Calculated properties

Q: What does MACE-MPA-0 (machine-learned potential) give for PbGe3 [R-3m]?
A: The lowest ω_opt(Γ) (< 0 if imaginary) is 25.09 cm-1.

Q: What does DFT-PBEsol give for TiMoNiAu [P4mm, No. 99]?
A: The lowest ω_opt(Γ) (< 0 if imaginary) is 114.1 cm-1.

Q: What does DFT-r2SCAN give for LaAg2GeSi [I4mm, No. 107]?
A: The lowest ω_opt(Γ) (< 0 if imaginary) is 77.90 cm-1.

Q: What does DFT-r2SCAN give for ordered Hg0.8Mg0.2Se0.8Te0.2 [Imm2, No. 44]?
A: The lowest ω_opt(Γ) (< 0 if imaginary) is 13.05 cm-1.